Mg₂BaSb₂ (P-3m1); DFT-r2SCAN; energy relative to the I4/mmm phase: -42.82 meV atom⁻¹
Ni₃Mo (Pm-3n); DFT-HSE06 (remark: doubtful: it includes the strain energy of another functional's geometry); energy relative to the I4/mmm phase: -14.71 meV atom⁻¹